Calculated properties

r2SCAN run on hydroxylated monoclinic HfO2(001), with 7.6 bridging OH per nm², then modified (OH replaced by F: 0.9 per nm²), recoil ejection of HfF from the surface, kick along the outward normal to the group HfF as a whole with ligands that it shared with its neighbours, which has 5 Hf-O and 1 F-Hf bonds to the surface and whose Hf lies 1.75 Å below the highest atom, 1.06 nm² cell at 0 K finished: mean length of its Hf-O bonds to the surface before the kick = 2.07 angstrom, fluorine–hafnium bond length to the surface before the kick = 2.16 angstrom, r(Hf–F) within the group, before the kick = 2.10 angstrom, summed Bader atomic charges of the moiety before the momentum kick = 1.85 e, Bader charge on the kicked Hf atom before the kick = 2.60 e, mean partial charge from Bader analysis on the hafnium attached to it before momentum transfer = 2.65 e